Computed values

an In dangling bond (backed by two P and one O) with Si in place of the In near the interface of Al2O3 on In-terminated InP(001) (0.4 Å into the InP from interface 1, the upper cation-terminated (001) face of InP against Al2O3) was studied in TASK (remark: one site in one model; shallow levels aren't counted; the defect moves or rebonds away from this site), where its stable charge state q at EF = EV (InP) equals 2 e and its lowest-energy charge state with the Fermi level at the InP CBM equals 0.00 e.